Calculated properties

Within PBEsol, ScAlWO6 (P312) is found to have a formation energy per atom of -2.82 eV/atom.
orthorhombic La<sub>3</sub>As<sub>2</sub>Se (Immm, no. 71) was studied in HSE06, where its cell volume per atom equals 29.0 Å3/atom.
Within HSE06, Ba4Zn2Sb3P (Cm) is found to have a theoretical density of 5.216 g/cm3, a nearest-neighbor distance averaged over all atoms of 2.929 Å, a cell parameter a of 15.46 Å, a unit cell dimension b of 6.863 Å, a cell length c of 7.165 Å and a β (conventional cell) of 115.7 deg.
hexagonal ordered BCl<sub>1.5</sub>I<sub>1.5</sub> (P-6, no. 174) was studied in rVV10, where its wavenumber of the lowest-lying optical phonon at the Brillouin zone centre (negative if imaginary) equals 34.02 1/cm.
Within PBEsol, monoclinic Pb<sub>3</sub>Sn<sub>3</sub>S<sub>2</sub>Se<sub>4</sub> (C2, no. 5) is found to have a theoretical density of 7.124 g/cm3, a nearest-neighbor distance averaged over all atoms of 2.932 Å, a cell parameter a of 7.292 Å, a unit cell dimension b of 12.63 Å, a cell length c of 7.292 Å and a β (conventional cell) of 109.5 deg.
Within r2SCAN, CdPbBi2 (I-42d) is found to have an electronic DOS in a window of about ±0.2 eV centered on the Fermi energy of 0.165 states/eV per atom.
tetragonal lutetium nickel silicide LuNi<sub>2</sub>Si<sub>2</sub> (I4/mmm, no. 139) (-2% axial strain in the [100] direction) was studied in PBEsol, where its electronic DOS in a window of about ±0.2 eV centered on the Fermi energy equals 0.641 states/eV per atom, its strain energy per atom equals 3.283 meV atom⁻¹ and its uniaxial stress σ (positive in tension) equals -3.587 GPa.
Within rVV10, tetragonal BiAuOSe (P4/nmm, no. 129) (in the unit cell of AgBiOSe) is found to have a wavenumber of the lowest-lying optical phonon at the Brillouin zone centre (negative if imaginary) of -87.04 1/cm.
hexagonal lanthanum indium nitride La<sub>2</sub>InN (P6<sub>3</sub>/mmc, no. 194) was studied in PBEsol, where its bulk modulus equals 60 GPa.
Within PET-OMat-S (machine-learned potential), β-Si3N4 (P63/m) (+2% uniaxial strain along [0001], other dimensions held) is found to have a strain energy per atom of 6.495 meV atom⁻¹ and a uniaxial stress σ (positive in tension) of 9.590 GPa.
Pb3CdSeTe3 (Amm2) was studied in BLYP (remark: doubtful: it relaxed to a cell whose proportions differ from the given one's by over 8%), where its formation energy per atom equals -0.49 eV/atom.
Within LDA, wurtzite BP (-1.6% axial strain in the [0001] direction) is found to have a strain energy per atom of 4.857 meV atom⁻¹ and a uniaxial stress σ (positive in tension) of -8.004 GPa.
Within HSE06, trigonal magnesium zinc telluride Mg<sub>5</sub>ZnTe<sub>6</sub> (P-31m, no. 162) (-1% axial strain in the [0001] direction) is found to have a wavenumber of the lowest-lying optical phonon at the Brillouin zone centre (negative if imaginary) of 53.08 1/cm.
Within HSE06, Hf4AgC2S (P-6m2) is found to have an electronic DOS in a window of about ±0.2 eV centered on the Fermi energy of 0.406 states/eV per atom.
trigonal MoTaSe<sub>2</sub>Te<sub>2</sub> (P3m1, no. 156) (biaxially strained by +1.6% in the (0001) plane, cell otherwise fixed) was studied in r2SCAN, where its electronic DOS in a window of about ±0.2 eV centered on the Fermi energy equals 0.481 states/eV per atom.
monoclinic Ga<sub>2</sub>Cu<sub>2</sub>TeS<sub>3</sub> (C2, no. 5) was studied in HSE12s, where its calculated band-gap energy equals 2.08 eV.
triclinic AlInCu<sub>2</sub>S<sub>2</sub>Se<sub>2</sub> (P1, no. 1) was studied in HSE06 (remark: without LO-TO splitting), where its highest phonon wavenumber at q = 0 (without LO–TO splitting) equals 423 1/cm.
Within PET-MAD-S 1.6 (machine-learned potential), NaYIn2Cl6 (R3) is found to have a cell volume per atom of 29.9 Å3/atom.
Within PBEsol, Hg3S2Te (Imm2) is found to have a formation energy per atom of -0.16 eV/atom.
tetragonal Y-Ru-Ni compound Y<sub>4</sub>RuNi (I422, no. 97) was studied in HSE06, where its cell volume per atom equals 24.2 Å3/atom.
Within mBEEF, triclinic SbAsN<sub>2</sub>O<sub>2</sub> (P1, no. 1) is found to have a mixing energy relative to SbNO and AsNO in the Cc structure of -9.856 meV atom⁻¹.
Al2AsSb (R3m) was studied in SG4 (remark: without LO-TO splitting), where its highest phonon wavenumber at q = 0 (without LO–TO splitting) equals 359 1/cm.
tetragonal Co-Ni-Cu compound CoNi<sub>2</sub>Cu (P4/mmm, no. 123) was studied in optPBE-vdW, where its formation energy per atom equals 0.01 eV/atom.
epsilon-SnAg<sub>3</sub> (biaxially strained by +2% in the (001) plane) was studied in PBEsol, where its electronic DOS in a window of about ±0.2 eV centered on the Fermi energy equals 0.241 states/eV per atom and its mean in-plane stress (negative in compression) equals 2.246 GPa.